DFT results

Cs2NaYCl6 [P4/mmm], at 8 GPa by r²SCAN => calculated band gap Eg 4.29 eV
PbZnS2 [R-3m], (0001) biaxial strain, ε = -3% by AM05 => effective mass of electrons 0.18 mₑ
KMgSb [P4/nmm] by HSE => calculated band gap Eg 1.92 eV
rocksalt thorium mononitride [Fm-3m] by MACE-MPA-0 (machine-learned potential) => longitudinal sound speed in the polycrystalline material 4.885 km/s, transverse elastic wave velocity in the polycrystal 2.647 km/s, ΘD (elastic) 339.1 K; vs lab value: Debye temperature 284 K (calorimetric)
ordered SnS0.25Se1.75 [C2] by DFT-LDA (remark: doubtful: it relaxed to a cell whose proportions differ from the given one's by over 8%) => harmonic mean of the directional hole effective masses 0.302 mₑ
InAlAsBi [Pm], on the lattice of InAlAsSb by GGA-PBE => mean NN distance 2.592 Å, average nearest-neighbor distance at the 4-coordinate Bi site 2.776 Å
Sr2HfSnO6 [P4/mbm] by MACE-MPA-0 (machine-learned potential) => enthalpy of formation -2.97 eV/atom
WTiO4 [Cmmm], under uniaxial strain of +3.6% in the [100] direction by r²SCAN => density of states within about 0.2 eV of the Fermi energy 0.636 states/eV per atom
PtCuAl [F-43m] by GGA-PBE => enthalpy of formation -0.44 eV/atom
TaMoSTe3 [P3m1], -2.4% uniaxial strain along [1-100] by rev-vdW-DF2 => atomic volume 23.9 Å^3/atom
LiReO4 (lithium perrhenate) [Fd-3m] by r²SCAN => transverse elastic wave velocity in the polycrystal 1.506 km/s, ΘD (elastic) 211.8 K
Ba3Al2TiO8 [Cm] by rSCAN (remark: doubtful) => effective mass of electrons 4.02 mₑ